First-principles data

## CH3C(O)C(CH)CH2* + O* -> CH2C(CH)C(CH2)O* + OH* on Ru (10-11)
r2SCAN+rVV10//rev-vdW-DF2 results
remark: the same calculation in rev-vdW-DF2 missed its lab check; the barrier may be too low, as DFT didn't follow the whole path
activation barrier from the separately adsorbed reactants: 1.38 eV

## reaction MoHCp(CO)3* + O* → MoH(CO)3* + cyclo[CH(O)CHCHCHCH]* on Mo(110)
optB88-vdW//rev-vdW-DF2 results
remark: the same calculation in rev-vdW-DF2 missed its lab check; only an estimate, as no saddle converged
activation barrier from the separately adsorbed reactants: 3.14 eV

## CHCHCC(C)O* + O* -> CCHCC(C)O* + OH* on Ir (211)
r2SCAN+rVV10//rev-vdW-DF2 results
remark: the same calculation in rev-vdW-DF2 missed its lab check
activation barrier from the separately adsorbed reactants: 1.99 eV

## the reaction CHCHCHCCCHO* + O* → CCHCHCCCHO* + OH* on Rh(211)
r2SCAN+rVV10//rev-vdW-DF2 results
remark: the same calculation in rev-vdW-DF2 missed its lab check; the slab's lower magnetic state isn't used
activation barrier from the separately adsorbed reactants: 1.24 eV